{"formula": "Al2 P1 Sb1", "sg": "Ama2", "xc": "HSE06", "theoretical density [g/cm^3]": 3.495, "⟨dNN⟩ [Å]": 2.442, "a-axis length [Å]": 8.225, "unit cell dimension b [Å]": 8.240, "unit-cell edge length c [Å]": 11.59}
{"formula": "Co2 Cu4 Pt1", "sg": "Imm2", "xc": "PBEsol", "theoretical density [g/cm^3]": 11.46, "⟨dNN⟩ [Å]": 2.493, "a-axis length [Å]": 2.580, "unit cell dimension b [Å]": 3.572, "unit-cell edge length c [Å]": 17.83, "mean bond length between the Cu site and its 12 nearest neighbours [Å]": 2.543}
{"formula": "Mn1 Nb4 Ru1", "sg": "Amm2", "xc": "r2SCAN", "theoretical density [g/cm^3]": 9.115, "⟨dNN⟩ [Å]": 2.692}
{"formula": "TiWO4", "sg": "C2/m", "xc": "r2SCAN", "theoretical density [g/cm^3]": 6.631, "⟨dNN⟩ [Å]": 1.887, "a-axis length [Å]": 12.44, "unit cell dimension b [Å]": 3.944, "unit-cell edge length c [Å]": 6.425, "interaxial angle β in the conventional cell [degrees]": 110.0}
{"formula": "In1 Te2 Y1", "sg": "Cccm", "xc": "r2SCAN", "theoretical density [g/cm^3]": 6.069, "⟨dNN⟩ [Å]": 3.246, "a-axis length [Å]": 3.890, "unit cell dimension b [Å]": 16.50, "unit-cell edge length c [Å]": 7.825, "mean bond length between the Te site and its 7 nearest neighbours [Å]": 3.281}
{"formula": "In5 S3 Sb3", "sg": "Pmm2", "xc": "r2SCAN", "theoretical density [g/cm^3]": 4.698, "⟨dNN⟩ [Å]": 2.581, "a-axis length [Å]": 4.395, "unit cell dimension b [Å]": 13.12, "unit-cell edge length c [Å]": 6.350, "mean bond length between the Sb site and its 4 nearest neighbours [Å]": 2.804}
{"formula": "Ge3 Zn2", "sg": "C2/m", "xc": "PBEsol", "theoretical density [g/cm^3]": 6.747, "⟨dNN⟩ [Å]": 2.604, "a-axis length [Å]": 5.671, "unit cell dimension b [Å]": 4.782, "unit-cell edge length c [Å]": 6.329, "interaxial angle β in the conventional cell [degrees]": 90.93}
{"formula": "Ca1 Na2 Se4 Si1", "sg": "I-42m", "xc": "HSE06", "theoretical density [g/cm^3]": 3.359, "⟨dNN⟩ [Å]": 2.512, "a-axis length [Å]": 7.646, "unit-cell edge length c [Å]": 7.274, "mean bond length between the Ca site and its 18 nearest neighbours [Å]": 3.786}
{"formula": "Cu2 Se6 Te1", "sg": "P-31m", "xc": "PBEsol", "theoretical density [g/cm^3]": 6.701, "⟨dNN⟩ [Å]": 2.554, "a-axis length [Å]": 6.604, "unit-cell edge length c [Å]": 4.779, "mean bond length between the Cu site and its 6 nearest neighbours [Å]": 2.523}
{"formula": "Au1 Ni1 Sn4", "sg": "I-4m2", "xc": "r2SCAN", "theoretical density [g/cm^3]": 8.953, "⟨dNN⟩ [Å]": 2.662, "a-axis length [Å]": 5.533, "unit-cell edge length c [Å]": 8.852, "mean bond length between the Ni site and its 6 nearest neighbours [Å]": 2.738}
{"formula": "Li2 Si1 Te3", "sg": "Imm2", "xc": "HSE06", "theoretical density [g/cm^3]": 4.017, "⟨dNN⟩ [Å]": 2.565, "a-axis length [Å]": 4.171, "unit cell dimension b [Å]": 13.03, "unit-cell edge length c [Å]": 6.459, "mean bond length between the Si site and its 4 nearest neighbours [Å]": 2.546}
{"formula": "Cd2 S1 Te1", "sg": "R3m", "xc": "r2SCAN", "theoretical density [g/cm^3]": 5.287, "⟨dNN⟩ [Å]": 2.640, "a-axis length [Å]": 4.400, "unit-cell edge length c [Å]": 64.83, "mean bond length between the Cd site and its 4 nearest neighbours [Å]": 2.703}
{"formula": "Ag2 Pd4 Zn1", "sg": "Immm", "xc": "r2SCAN", "theoretical density [g/cm^3]": 10.93, "⟨dNN⟩ [Å]": 2.720, "a-axis length [Å]": 2.893, "unit cell dimension b [Å]": 3.629, "unit-cell edge length c [Å]": 20.45, "mean bond length between the Zn site and its 12 nearest neighbours [Å]": 2.755}
{"formula": "Ge2 Hg1 Sn1 Te4", "sg": "Cmmm", "xc": "r2SCAN", "theoretical density [g/cm^3]": 7.116, "⟨dNN⟩ [Å]": 3.044, "a-axis length [Å]": 8.627, "unit cell dimension b [Å]": 12.19, "unit-cell edge length c [Å]": 4.328, "mean bond length between the Te site and its 6 nearest neighbours [Å]": 3.052}
{"formula": "Cu2 Hg1 Se1 Si1 Te3", "sg": "P1", "xc": "r2SCAN", "theoretical density [g/cm^3]": 6.354, "⟨dNN⟩ [Å]": 2.495}
{"formula": "Mo2 S5 Te3 W2", "sg": "P3m1", "xc": "r2SCAN+D3(BJ)", "theoretical density [g/cm^3]": 7.494, "⟨dNN⟩ [Å]": 2.490, "a-axis length [Å]": 3.295, "unit-cell edge length c [Å]": 25.98, "mean distance between the W site and its first-shell neighbors [Å]": 2.429}
{"formula": "Ge4 Nb4 Ta2 Ti1 Zr1", "sg": "Pmm2", "xc": "r2SCAN", "theoretical density [g/cm^3]": 9.268, "⟨dNN⟩ [Å]": 2.666, "a-axis length [Å]": 3.945, "unit cell dimension b [Å]": 7.194, "unit-cell edge length c [Å]": 7.343, "mean bond length between the Nb site and its 8 nearest neighbours [Å]": 2.716}
{"formula": "Mn2 Na2 Ni1 O6", "sg": "R3", "xc": "PBEsol", "theoretical density [g/cm^3]": 4.394, "⟨dNN⟩ [Å]": 1.995, "a-axis length [Å]": 4.955, "unit-cell edge length c [Å]": 16.56, "mean bond length between the Na site and its 11 nearest neighbours [Å]": 2.599}
{"formula": "Al4 Ni7 Pd1", "sg": "Pm", "xc": "r2SCAN", "theoretical density [g/cm^3]": 7.425, "⟨dNN⟩ [Å]": 2.407, "a-axis length [Å]": 5.018, "unit cell dimension b [Å]": 3.772, "unit-cell edge length c [Å]": 7.388, "interaxial angle β in the conventional cell [degrees]": 90.50}
{"formula": "Co1 Nb2 Ni2 Si4", "sg": "P3m1", "xc": "r2SCAN", "theoretical density [g/cm^3]": 6.043, "⟨dNN⟩ [Å]": 2.351, "a-axis length [Å]": 3.747, "unit-cell edge length c [Å]": 10.72, "mean bond length between the Nb site and its 7 nearest neighbours [Å]": 2.638}
{"formula": "selenium trioxide (SeO3)", "sg": "Ama2", "experiment": "SeO3 (P-421c): density = 3.44 g/cm³", "xc": "HSE06+D3", "theoretical density [g/cm^3]": 3.435, "⟨dNN⟩ [Å]": 1.627, "a-axis length [Å]": 5.188, "unit cell dimension b [Å]": 9.447, "unit-cell edge length c [Å]": 5.010, "mean bond length between the Se site and its 2 nearest neighbours [Å]": 1.579}
{"formula": "Hg2 S3 Te1 Zn2", "sg": "Pmmm", "xc": "r2SCAN", "theoretical density [g/cm^3]": 7.514, "⟨dNN⟩ [Å]": 2.676, "a-axis length [Å]": 3.884, "unit cell dimension b [Å]": 5.471, "unit-cell edge length c [Å]": 7.859, "mean bond length between the Zn site and its 6 nearest neighbours [Å]": 2.755}
{"formula": "C6H4F4Br2P2", "sg": "P-1", "xc": "HSE06+D3", "theoretical density [g/cm^3]": 2.113, "⟨dNN⟩ [Å]": 1.337, "a-axis length [Å]": 6.047, "unit cell dimension b [Å]": 6.576, "unit-cell edge length c [Å]": 8.726, "mean bond length between the P site and its 2 nearest neighbours [Å]": 1.724}
{"formula": "FeIr3", "sg": "Pm-3m", "case": "+1.5% uniaxial strain along [110]", "experiment": "unstrained FeIr3 (chengdeite, Pm-3m): density = 19.3 g/cm³ (X-ray density)", "xc": "PBEsol", "theoretical density [g/cm^3]": 19.47, "⟨dNN⟩ [Å]": 2.664, "shortest Ir nearest-neighbour distance [Å]": 2.664, "longest Ir–neighbour distance in the first coordination sphere [Å]": 2.705, "average transverse strain [%]": -0.344}
{"formula": "F5 K2 Na1 O1 Sn1", "sg": "I4mm", "xc": "HSE06", "theoretical density [g/cm^3]": 3.433, "⟨dNN⟩ [Å]": 2.201, "a-axis length [Å]": 6.021, "unit-cell edge length c [Å]": 8.832, "mean distance between the Sn site and its first-shell neighbors [Å]": 1.887}
{"formula": "Pd1 Pt3 Si8", "sg": "Pm-3m", "xc": "r2SCAN", "theoretical density [g/cm^3]": 7.953, "⟨dNN⟩ [Å]": 2.491, "a-axis length [Å]": 5.762, "mean bond length between the Si site and its 4 nearest neighbours [Å]": 2.495}
{"formula": "Br2 Cl2 H2 Li1 Rb1", "sg": "C2", "case": "C2 atomic arrangement with 44% mixed pairs", "xc": "HSE06", "theoretical density [g/cm^3]": 2.434, "⟨dNN⟩ [Å]": 1.927, "a-axis length [Å]": 10.52, "unit cell dimension b [Å]": 8.447, "unit-cell edge length c [Å]": 10.77, "interaxial angle β in the conventional cell [degrees]": 112.0}
{"formula": "ScLiHfSe4", "sg": "Imma", "xc": "r2SCAN", "theoretical density [g/cm^3]": 5.356, "⟨dNN⟩ [Å]": 2.564, "a-axis length [Å]": 7.780, "unit cell dimension b [Å]": 7.861, "unit-cell edge length c [Å]": 11.08, "mean bond length between the Li site and its 4 nearest neighbours [Å]": 2.523}
{"formula": "Ca1 Cd1 O6 W1 Zn1", "sg": "R3", "xc": "HSE06", "theoretical density [g/cm^3]": 6.530, "⟨dNN⟩ [Å]": 1.974, "a-axis length [Å]": 5.456, "unit-cell edge length c [Å]": 14.73, "mean bond length between the W site and its 6 nearest neighbours [Å]": 1.934}
{"formula": "Ti3SiC", "sg": "Pm-3m", "xc": "r2SCAN", "theoretical density [g/cm^3]": 4.383, "⟨dNN⟩ [Å]": 2.227, "a-axis length [Å]": 4.113, "mean bond length between the Si site and its 12 nearest neighbours [Å]": 2.909}
{"formula": "cassiterite (tin dioxide)", "experiment": "density = 6.95 g/cm³ (cassiterite, single crystal), a = 4.735 Å (rutile)", "xc": "PBEsol", "theoretical density [g/cm^3]": 6.844, "⟨dNN⟩ [Å]": 2.067, "a-axis length [Å]": 4.771, "unit-cell edge length c [Å]": 3.213, "minimum distance from Sn to any other atom [Å]": 2.067}
{"formula": "In3B2As2Sb3", "sg": "R3m", "xc": "r2SCAN", "theoretical density [g/cm^3]": 5.572, "⟨dNN⟩ [Å]": 2.469, "a-axis length [Å]": 4.155, "unit-cell edge length c [Å]": 52.69, "mean bond length between the B site and its 4 nearest neighbours [Å]": 2.414}